Simulation summary

* cubic gallium antimonide, point defect O_Sb, relaxed off-site O configuration, -1 charge state: r2SCAN meta-GGA interatomic distance from O to each of its 2 nearest Ga among the neighbours of O and of its original site 1.97 Å, spring constant for stretching between oxygen and each of the 2 closest gallium atoms adjacent to it or to its initial position 5.6 eV/Å², interatomic distance from O to its 3rd nearest Ga among the neighbours of O and of its original site 2.00 Å, k_stretch(O–Ga) for the 3rd closest Ga to O among those adjacent to it or to its initial site 4.3 eV/Å², interatomic distance between O and the 4th nearest of the gallium atoms neighboring it or its starting position 3.38 Å, longitudinal spring constant between oxygen and its 4th nearest gallium atom among the neighbors of its relaxed and initial positions 0.3 eV/Å²